formula  symmetry  system  method  remark  net p spin on the atom (in its PAW sphere) [electrons]
corundum (aluminum(III) oxide)  -  carbon–silicon defect pair (C_O–Si_Al), charge 0, spin 1/2, about C1 symmetry, nucleus: O with 4 Al at 1.86 to 1.97 Å, 2.73 Å from the atom with the most spin  DFT-HSE06  -  0.027
monoclinic hafnium(IV) oxide  P2_1/c  yttrium–yttrium defect pair (Y_Hf–Y_Hf), charge -1, spin 1/2, about C1 symmetry, nucleus: O with 2 Hf at 2.00 to 2.09 Å and 1 Y at 2.17 Å, 2.82 Å from the atom with the most spin  DFT-HSE06  a lower, rearranged state exists  0.023